Simulation summary

Task: estimate the r2SCAN result for Cr2Ru3Al in P-3m1.
Answer: maximum atomic magnetic moment μ<sub>max</sub> 2.15 μB, volume magnetization μ<sub>0M</sub> 0.00 T, magnitude of the spin polarisation of the Fermi-level density of states 0.00 % and energetic preference for ferromagnetism over the lowest-lying alternative ordering -64 meV per magnetic atom

Q: What does r2SCAN give for MnW<sub>3</sub>Zr<sub>2</sub> in P6<sub>3</sub>/mmc, #194?
A: The maximum atomic magnetic moment μ<sub>max</sub> is 2.85 μB, the volume magnetization μ<sub>0M</sub> is 0.00 T, the magnitude of the spin polarisation of the Fermi-level density of states is 0.00 % and the energetic preference for ferromagnetism over the lowest-lying alternative ordering is -91 meV per magnetic atom.

Q: What does r2SCAN+rVV10 give for RhS<sub>3</sub>V in P2/m, #10?
A: The maximum atomic magnetic moment μ<sub>max</sub> is 1.49 μB, the volume magnetization μ<sub>0M</sub> is 0.00 T and the magnitude of the spin polarisation of the Fermi-level density of states is 0.00 %.

Q: What does r2SCAN+U give for BeFeMnO<sub>4</sub> in Pnma, #62?
A: The maximum atomic magnetic moment μ<sub>max</sub> is 3.92 μB, the volume magnetization μ<sub>0M</sub> is 0.00 T and the energetic preference for ferromagnetism over the lowest-lying alternative ordering is -121 meV per magnetic atom.

Q: What does r2SCAN give for CoMnS2 in R3m?
A: The maximum atomic magnetic moment μ<sub>max</sub> is 4.03 μB, the volume magnetization μ<sub>0M</sub> is 0.00 T and the energetic preference for ferromagnetism over the lowest-lying alternative ordering is -235 meV per magnetic atom.

Q: What does r2SCAN give for CoCrHoSi<sub>2</sub> in P4/nmm, #129 (remark: 4f moments left out)?
A: The maximum atomic magnetic moment μ<sub>max</sub> is 2.77 μB, the volume magnetization μ<sub>0M</sub> is 0.00 T, the magnitude of the spin polarisation of the Fermi-level density of states is 0.00 % and the energetic preference for ferromagnetism over the lowest-lying alternative ordering is -337 meV per magnetic atom.

Task: estimate the r2SCAN+rVV10 result for BiMnSi<sub>2</sub> in P4/mmm, #123 (remark: the magnetic order is undecided).
Answer: maximum atomic magnetic moment μ<sub>max</sub> 2.13 μB, volume magnetization μ<sub>0M</sub> 0.02 T, magnitude of the spin polarisation of the Fermi-level density of states 6 % and energetic preference for ferromagnetism over the lowest-lying alternative ordering -26 meV per magnetic atom

Task: estimate the r2SCAN result for Ca<sub>3</sub>Sb in I4/mmm, #139.
Answer: maximum atomic magnetic moment μ<sub>max</sub> 0.13 μB, volume magnetization μ<sub>0M</sub> 0.00 T, magnitude of the spin polarisation of the Fermi-level density of states 97 % and energetic preference for ferromagnetism over the lowest-lying alternative ordering 66 meV per magnetic atom